{"formula": "CsReO4", "sg": "Cmc21", "xc": "PBE0", "calculated energy gap [eV]": 7.07}
{"formula": "indium chromium sulfide (InCrS3)", "sg": "#161", "xc": "DFT-HSE06", "calculated energy gap [eV]": 1.62}
{"formula": "Cs2CdGeTe4", "sg": "#15", "xc": "DFT-HSE06", "calculated energy gap [eV]": 1.31}
{"formula": "NaBO2", "sg": "#166", "xc": "DFT-r2SCAN", "calculated energy gap [eV]": 4.88}
{"formula": "sodium indium aluminum telluride (Na4In3AlTe8)", "sg": "#111", "xc": "r²SCAN+rVV10", "calculated energy gap [eV]": 1.10}
{"formula": "TlGaSi7Te12", "sg": "#1", "xc": "DFT-HSE06", "calculated energy gap [eV]": 2.36}
{"formula": "zinc-blende SnC", "sg": "F-43m", "xc": "DFT-HSE06", "calculated energy gap [eV]": 1.64}
{"formula": "MgBeSi2As4", "sg": "I-42m", "xc": "DFT-HSE06", "calculated energy gap [eV]": 1.06}
{"formula": "K-Na-Pd-Ga compound K2Na6PdGa", "sg": "#129", "xc": "DFT-r2SCAN", "calculated energy gap [eV]": 0.00}
{"formula": "iron titanium niobium oxide (FeTi2NbO8)", "sg": "#38", "xc": "r²SCAN+U", "calculated energy gap [eV]": 2.32}
{"formula": "MgPtTeO6", "sg": "#150", "xc": "DFT-HSE06", "calculated energy gap [eV]": 2.65}
{"formula": "Cs2(NO3)Br", "sg": "Pnma", "xc": "r²SCAN+rVV10", "calculated energy gap [eV]": 3.83}